Calculated properties

Within PBE, YMoSbO6 in P21 is found to have a ρ of 4.23 g/cm^3, a decomposition energy (negative if stable) of 66 meV per atom and a cohesive energy per atom of 5.82 eV per atom.

Within r²SCAN+U, MnNiO4V in Imma is found to have a volume per atom of 10.8 Å³/atom.